We ran RPBE//rev-vdW-DF2 on AlH2 adsorbed on Ru(0001) (remark: the same calculation in rev-vdW-DF2 missed its lab check) and found that its E_f relative to Al(s) and H2(g) is -1.32 eV.